According to r2SCAN+rVV10, a Heusler Co2FeGe(111) slab has a work function of 4.74 eV.
According to DD-RSH-CAM with spin-orbit coupling, Na2Hg2Se3 (sodium mercury selenide) (C2/c, no. 15) has a calculated excess of the least direct gap over the band gap by DD-RSH-CAM of 0.00 eV.
At the r2SCAN+rVV10 level, a CaCdSiSe4(110) slab (Ama2, no. 40) shows a semilocal electron affinity of 3.65 eV and a semilocal ionisation energy of 5.97 eV.
At the r²SCAN level, La2ZnSnO6 (lanthanum zinc tin oxide) (P2_1/c, no. 14) shows an energy of formation of -2.78 eV/atom.
At the r²SCAN level, a neutral Y vacancy in Y2Pt3In5 (Cmc21) shows a change of the net moment by a vacancy of 0.00 μB.
According to PBEsol against the same mixture relaxed again, CaCu6Ge2 (calcium copper germanide) (P4/mmm, no. 123) (compare: mixture) has an energy in PBEsol above the mixture of its competing phases of 48 meV per atom.
According to r2SCAN+rVV10, a K3I2Br(10-13) slab (P-3m1, no. 164) has a surface energy of 0.23 J/m2.
According to HSE06+D3, PbZnC8O8N12H20Cl4 (P-1, no. 2) has a calculated band gap of 5.29 eV.
According to r2SCAN+rVV10, dolomite-type SrSn(BO3)2 has a density of 4.56 g/cm³, an energy above competing phases of -5 meV/atom and a cohesive energy of 6.19 eV/atom.
According to r²SCAN, a (001) slab of ZrTaAs (zirconium tantalum arsenide) (I4/mmm, no. 139) has a surface energy of 1.45 J/m2.
According to r²SCAN, a (0001) slab of MgTi2Ir3 intermetallic (P-3m1, no. 164) has a surface energy of 1.87 J/m2.
At the r²SCAN level, Mg2V2O7 (magnesium vanadium oxide) (C2/c, no. 15) shows a density of 2.98 g/cm³, an energy above competing phases of 9 meV/atom and a cohesive energy of 5.74 eV/atom. Experimentally, Mg2V2O7 (phase not stated) has a density of 3.1 g/cm³ (298 K).
At the HSE06 with spin-orbit coupling level, BaGa2As2 (barium gallium arsenide) (P2_1/c, no. 14) shows an excess of the least direct gap over the band gap by HSE06 with spin-orbit coupling of 0.15 eV and a narrowing of HSE06's band gap by spin-orbit coupling of 0.01 eV.
According to r²SCAN, Ta2WOs intermetallic (Fm-3m, no. 225) has a volume of 16.3 Å³/atom.
According to r²SCAN, a (210) slab of Nb5Te4 (niobium telluride) (I4/m, no. 87) (remark: perhaps lowered by a distortion) has a surface energy of 0.40 J/m2.
According to r²SCAN, a (100) slab of CuMgInTe3 (copper magnesium indium telluride) (Cm, no. 8) (remark: may be polar) has a surface energy of 0.41 J/m2.